First-principles data

Formula & Space group & Method & Bulk/shear modulus ratio & Longitudinal sound velocity v$_{L}$ [km s⁻¹] & Shear-wave speed c$_{s}$ [km s⁻¹] & Mean sound velocity v$_{m}$ [km s⁻¹] & Debye temperature (Θ$_{D}$) [K] & Minimum lattice thermal conductivity κ$_{min}$ [W m⁻¹ K⁻¹] \\
\hline
AlLiH$_{4}$ & I4$_{1}$/a & r2SCAN+rVV10 & 1.50 & 6.42 & 3.81 & 4.22 & 609 & 1.8 \\